First-principles data

DFT (r2SCAN) predicts that Al1 Mg3 Sc4 (R3̄m) has a bare intraband plasma frequency ħω_p of 3.08 eV, a smallest principal value of unscreened ħω_p of 2.91 eV, a lowest volume plasmon energy Ep of 12.57 eV, a plasmonic figure of merit −ε′/ε″ at 633 nm of 0.21, a solar-weighted absorptance of an optically thick sample of 43 % and a visible light transmission (VLT) through a 10 nm film of 26 %.

r²SCAN+rVV10 gives Ag2 Cu1 Rb1 Te2 (C2/m) an avg. Bader vol. (Rb) of 28.7 Å3, an avg. Bader vol. (Ag) of 20.5 Å3, an avg. Bader vol. (Cu) of 15.6 Å3 and an avg. Bader vol. (Te) of 38.1 Å3.

r²SCAN+rVV10 predicts that C₁₈H₂₄N₂O₄Pd (P1̄) has a C 2p orbital occupancy per atom of 2.8, a VBM-referenced center of mass of the occupied C 2p partial DOS of -5.24 eV, an O 2p orbital occupancy per atom of 4.7 and a VBM-referenced center of mass of the occupied O 2p partial DOS of -3.56 eV.

r²SCAN+rVV10 predicts that KAc2PaSe6 (R3) has a hole effective mass in the ab plane of 5.2 m_0 and an effective mass of holes in the c direction of 4.1 m_0.

DFT (r2SCAN) gives Cs3 F6 Gd1 (I4/m) an electron band mass of 0.53 m_0.

DFT (r2SCAN) gives Ca6Ag5Bi (Immm) an unscreened plasma frequency of 3.55 eV, a Fermi velocity vF (rms) of 5.07 ×10⁵ m/s, an interconnect figure of merit ρλ of 21.4 ×10⁻¹⁶ Ω m², a plasma frequency along the direction where it is lowest of 2.90 eV, a largest principal plasma frequency of 3.89 eV and an electrical resistivity times electron mean free path (ρ·λ) for transport along the best axis of 18.0 ×10⁻¹⁶ Ω m².

r²SCAN+U gives O6 Pu1 Ra2 Sr1 (P2₁/c) a formation energy of -3.02 eV atom⁻¹.

r²SCAN+rVV10 gives Cs3 F2 I1 (Immm) a nearest-neighbour bond length d(Cs–F) of 2.82 Å and a nearest-neighbour bond length d(Cs–I) of 3.89 Å.

GW (G₀W₀@r²SCAN) gives aluminum tetraoxycarbide (Cmc2₁) a calculated E_gap of 6.25 eV.

DFT (r2SCAN) gives cubic PbZrO3 (Pm-3m) a zz component of the Pb electric-field-gradient tensor in its principal axis system of 0.00 ×10²¹ V/m², a zz component of the Zr electric-field-gradient tensor in its principal axis system of 0.00 ×10²¹ V/m², a zz component of the O electric-field-gradient tensor in its principal axis system of -3.09 ×10²¹ V/m², a quadrupole asymmetry parameter for oxygen of 0.00, a magnitude of the O quadrupole coupling constant of 1.91 MHz and a highest pure quadrupole resonance frequency of oxygen of 0.574 MHz.

r²SCAN+U gives Ba1 Co1 Cu1 O5 Y1 (P4mm) a Ba 5p orbital occupancy per atom of 5.9, a VBM-referenced center of mass of the occupied Ba 5p partial DOS of -11.42 eV, an Y 4d orbital occupancy per atom of 1.2, a VBM-referenced center of mass of the occupied Y 4d partial DOS of -3.27 eV, a Cu 3d orbital occupancy per atom of 9.2 and a VBM-referenced center of mass of the occupied Cu 3d partial DOS of -3.77 eV.

DFT (r2SCAN) gives As1 Ru1 V1 (P6̄2m) a DOS(EF) of 0.55 per eV per atom.